DFT results

When CrMoCl6 (P-62m) is calculated with r2SCAN+U, the magnetic moment is 0.00 μB/atom.